Calculated properties

bixbyite In2O3, Cr substitutional on In (CrIn), charge +2, spin 1/2, on the In site with 6 O at a mean 2.19 Å, about C2 symmetry, nucleus: In with 5 O at 2.14 to 2.17 Å, 3.47 Å from the atom with the most spin, mean of 2 alike by DD-PBE0 on HSE06 geometries (remark: the isotropic part lacks core polarization) => Fermi contact hyperfine parameter a of ¹¹⁵In 37.8 MHz, ¹¹⁵In anisotropic HF coupling A_aniso (A∥ = A_iso + 2A_aniso) 1.19 MHz
zinc-blende InP (space group F-43m), Pt on In's site, charge +1, spin 1, about Cs symmetry, nucleus: In with 4 P at 2.55 to 2.61 Å, 4.17 Å from the atom with the most spin by DD-PBE0 on HSE06 geometries (remark: the ground state is unsure; the isotropic part lacks core polarization) => Fermi contact hyperfine parameter a of ¹¹⁵In 58.9 MHz, ¹¹⁵In anisotropic HF coupling A_aniso (A∥ = A_iso + 2A_aniso) 6.48 MHz